First-principles data

isolated Sn(ads) at step B (triangular microfacet) of Pd(111) / transition-state theory on r²SCAN+rVV10 with PBEsol's prefactor (remark: this method missed its lab check on barriers; the slab's magnetism may be an artefact; the prefactor is assumed, and may be tenfold off) / rate per path of descending the step by exchange (25 °C): 4.6e+08 s⁻¹ / rate per path of descending the step by exchange (100 °C): 2.4e+09 s⁻¹ / rate per path of descending the step by exchange (250 °C): 1.6e+10 s⁻¹ / rate per path of descending the step by exchange (400 °C): 4.6e+10 s⁻¹
one Nb adatom at the A step of Pt(111), the step with a square microfacet / transition-state theory on r²SCAN+rVV10 with PBEsol's prefactor (remark: this method missed its lab check on barriers; the adatom is metastable, as it's lower once it enters or rearranges the surface; the program warned about an electronic state; the slab's magnetism may be an artefact; the prefactor is assumed, and may be tenfold off; only a scale, as the barrier is under 3 kT) / rate per path of descending the step by exchange (25 °C): 2.8e+12 s⁻¹ / rate per path of descending the step by exchange (100 °C): 3e+12 s⁻¹ / rate per path of descending the step by exchange (250 °C): 3.3e+12 s⁻¹ / rate per path of descending the step by exchange (400 °C): 3.4e+12 s⁻¹
Mn/V(110), single adatom at a close-packed step / transition-state theory on RPBE with PBEsol's prefactor (remark: the same calculation in r2SCAN+rVV10 missed its lab check on barriers; functionals disagree on its spin; the prefactor is assumed, and may be tenfold off; only a scale, as the barrier is under 3 kT) / rate per path of descending the step by exchange (25 °C): 2.9e+11 s⁻¹ / rate per path of descending the step by exchange (100 °C): 4.3e+11 s⁻¹ / rate per path of descending the step by exchange (250 °C): 6.9e+11 s⁻¹ / rate per path of descending the step by exchange (400 °C): 9e+11 s⁻¹
a single Mo adatom at a close-packed step of Ag(100) / transition-state theory on r²SCAN+rVV10 (remark: this method missed its lab check on barriers; the adatom is metastable, as it's lower once it enters or rearranges the surface; the prefactor is assumed, and may be tenfold off) / rate per path of descending the step by exchange (25 °C): 99000 s⁻¹ / rate per path of descending the step by exchange (100 °C): 3.1e+06 s⁻¹ / rate per path of descending the step by exchange (250 °C): 1.5e+08 s⁻¹ / rate per path of descending the step by exchange (400 °C): 1.3e+09 s⁻¹
isolated Ti(ads) at step B (triangular microfacet) of Ir(111) / transition-state theory on PBEsol with r²SCAN+rVV10's prefactor (remark: the same calculation in r2SCAN+rVV10 missed its lab check on barriers; the prefactor is assumed, and may be tenfold off) / rate per path of descending the step by exchange (25 °C): 0.16 s⁻¹ / rate per path of descending the step by exchange (100 °C): 77 s⁻¹ / rate per path of descending the step by exchange (250 °C): 88000 s⁻¹ / rate per path of descending the step by exchange (400 °C): 4.4e+06 s⁻¹
isolated Pt(ads) at step B (triangular microfacet) of Co(0001) / transition-state theory on RPBE (remark: the same calculation in r2SCAN+rVV10 missed its lab check on barriers; the adatom is metastable, as it's lower once it enters or rearranges the surface; the prefactor is assumed, and may be tenfold off; only a scale, as the barrier is under 3 kT) / rate per path of descending the step by exchange (250 °C): 1.2e+11 s⁻¹ / rate per path of descending the step by exchange (400 °C): 2.1e+11 s⁻¹
one Al adatom at the A step of Zn(0001), the step with a square microfacet / transition-state theory on RPBE with r²SCAN+rVV10's prefactor (remark: the same calculation in r2SCAN+rVV10 missed its lab check on barriers; the adatom is metastable, as it's lower once it enters or rearranges the surface; the prefactor is assumed, and may be tenfold off; only a scale, as the barrier is under 3 kT) / rate per path of descending the step by exchange (25 °C): 2.3e+12 s⁻¹ / rate per path of descending the step by exchange (100 °C): 2.4e+12 s⁻¹ / rate per path of descending the step by exchange (250 °C): 2.4e+12 s⁻¹ / rate per path of descending the step by exchange (400 °C): 2.5e+12 s⁻¹
isolated Ag(ads) at step B (triangular microfacet) of Al(111) / transition-state theory on r²SCAN+rVV10 (remark: this method missed its lab check on barriers; the prefactor is assumed, and may be tenfold off; only a scale, as the barrier is under 3 kT) / rate per path of descending the step by exchange (100 °C): 1e+11 s⁻¹ / rate per path of descending the step by exchange (250 °C): 2.1e+11 s⁻¹ / rate per path of descending the step by exchange (400 °C): 3.3e+11 s⁻¹